{"formula": "YNd₂Na₃S₆", "sg": "C2/m, no. 12", "xc": "r2SCAN meta-GGA", "volume [Å³ per atom]": 23.9}
{"formula": "SnSc₅", "sg": "Cmmm, no. 65", "xc": "r2SCAN meta-GGA", "volume [Å³ per atom]": 23.7}